DFT results

Crystal & Symmetry & System & Theory & Result \\
\hline
Ca$_2$GaAlO$_5$ & Ima2, no. 46 & random solid solution & r²SCAN & mean nearest neighbour distances (Ga–O) 1.94 Å; mean nearest neighbour distances (Al–O) 1.87 Å \\
CoAl$_{1-x}$Zr$_x$ (x = 0.767) & Pm$\bar{3}$m, no. 221 & random solid solution & r²SCAN & mean nearest neighbour distances (Co–Al) 2.69 Å; mean nearest neighbour distances (Co–Zr) 2.72 Å \\
Ga$_x$Ir$_{1-x}$As (x = 0.933) & F$\bar{4}$3m, no. 216 & random solid solution & r²SCAN & mean nearest neighbour distances (Ga–As) 2.46 Å; mean nearest neighbour distances (Ir–As) 2.38 Å \\
Al0.5Sc0.5B2 & P6/mmm & random alloy & r²SCAN & mean nearest neighbour distances (Al–B) 2.45 Å; mean nearest neighbour distances (Sc–B) 2.47 Å \\
Al0.933Mn0.067As & F-43m & random alloy & r²SCAN & mean nearest neighbour distances (Al–As) 2.46 Å; mean nearest neighbour distances (Mn–As) 2.49 Å \\
(Ba$_x$Sr$_{1-x}$)$_2$Nb$_5$O$_9$ (x = 0.75) & P4/mmm, no. 123 & random solid solution & r²SCAN & mean nearest neighbour distances (Ba–O) 2.91 Å; mean nearest neighbour distances (Sr–O) 2.88 Å \\
Ca0.5Sc0.5Cu2Si2 & I4/mmm & random alloy & r²SCAN & mean nearest neighbour distances (Ca–Cu) 3.17 Å; mean nearest neighbour distances (Ca–Si) 3.03 Å; mean nearest neighbour distances (Sc–Cu) 3.15 Å; mean nearest neighbour distances (Sc–Si) 2.98 Å \\
FeGaO$_3$ & R$\bar{3}$c, no. 167 & random solid solution & r²SCAN+U & mean nearest neighbour distances (Fe–O) 2.03 Å; mean nearest neighbour distances (Ga–O) 2.01 Å \\
Ba$_x$Ca$_{1-x}$WO$_4$ (x = 0.35) & C2/c, no. 15 & random solid solution & r²SCAN & mean nearest neighbour distances (Ba–O) 2.70 Å; mean nearest neighbour distances (Ca–O) 2.50 Å \\
In$_x$V$_{1-x}$N (x = 0.875) & P6$_3$mc, no. 186 & random solid solution & r²SCAN & mean nearest neighbour distances (In–N) 2.17 Å; mean nearest neighbour distances (V–N) 1.99 Å \\
Hf3GeSi & P4/mbm & random alloy & r²SCAN & mean nearest neighbour distances (Hf–Ge) 2.79 Å; mean nearest neighbour distances (Hf–Si) 2.78 Å; mean nearest neighbour distances (Ge–Ge) 2.59 Å; mean nearest neighbour distances (Ge–Si) 2.54 Å; mean nearest neighbour distances (Si–Si) 2.48 Å \\
Cu$_2$Zn$_{0.25}$Fe$_{0.75}$SnS$_4$ & I$\bar{4}$2m, no. 121 & random solid solution & r²SCAN & mean nearest neighbour distances (Zn–S) 2.34 Å; mean nearest neighbour distances (Fe–S) 2.31 Å \\
Mn$_x$Ti$_{1-x}$B (x = 0.75) & Pnma, no. 62 & random solid solution & r²SCAN & mean nearest neighbour distances (Mn–B) 2.22 Å; mean nearest neighbour distances (Ti–B) 2.27 Å \\
Ge$_x$Mg$_{1-x}$Te (x = 0.622) & R3m, no. 160 & random solid solution & r²SCAN+rVV10 & mean nearest neighbour distances (Ge–Te) 3.00 Å; mean nearest neighbour distances (Mg–Te) 2.98 Å \\
Nb$_3$Te$_3$S & P6$_3$/m, no. 176 & random solid solution & r²SCAN+rVV10 & mean nearest neighbour distances (Nb–Te) 2.84 Å; mean nearest neighbour distances (Nb–S) 2.63 Å \\
Cr$_x$Ru$_{1-x}$O$_2$ (x = 0.25) & P4$_2$/mnm, no. 136 & random solid solution & r²SCAN+U & mean nearest neighbour distances (Cr–O) 1.95 Å; mean nearest neighbour distances (Ru–O) 1.96 Å \\
TiC$_{1-x}$N$_x$ (x = 0.5) & Fm$\bar{3}$m, no. 225 & random solid solution & r²SCAN & mean nearest neighbour distances (Ti–C) 2.13 Å; mean nearest neighbour distances (Ti–N) 2.15 Å \\
La0.625Bi0.375VO4 & I41/amd & random alloy & r²SCAN & mean nearest neighbour distances (La–O) 2.51 Å; mean nearest neighbour distances (Bi–O) 2.46 Å \\
Cu0.5Ag0.5AlSe2 & I-42d & random alloy & r²SCAN & mean nearest neighbour distances (Cu–Se) 2.44 Å; mean nearest neighbour distances (Ag–Se) 2.63 Å \\
Sn0.257Ba0.743Te & Fm-3m & random alloy & r²SCAN+rVV10 & mean nearest neighbour distances (Sn–Te) 3.34 Å; mean nearest neighbour distances (Ba–Te) 3.48 Å \\
(Ta$_x$Nb$_{1-x}$)$_2$C (x = 0.238) & P$\bar{3}$m1, no. 164 & random solid solution & r²SCAN & mean nearest neighbour distances (Ta–C) 2.19 Å; mean nearest neighbour distances (Nb–C) 2.20 Å \\
Ga$_x$Fe$_{1-x}$As (x = 0.938) & F$\bar{4}$3m, no. 216 & random solid solution & r²SCAN & mean nearest neighbour distances (Ga–As) 2.45 Å; mean nearest neighbour distances (Fe–As) 2.42 Å \\
Ni$_x$Zn$_{1-x}$CO$_3$ (x = 0.25) & R$\bar{3}$c, no. 167 & random solid solution & r²SCAN+U & mean nearest neighbour distances (Ni–O) 2.08 Å; mean nearest neighbour distances (Zn–O) 2.10 Å \\
La$_x$Sr$_{1-x}$Rh$_2$Ge$_2$ (x = 0.75) & I4/mmm, no. 139 & random solid solution & r²SCAN & mean nearest neighbour distances (La–Rh) 3.39 Å; mean nearest neighbour distances (La–Ge) 3.27 Å; mean nearest neighbour distances (Sr–Rh) 3.40 Å; mean nearest neighbour distances (Sr–Ge) 3.28 Å \\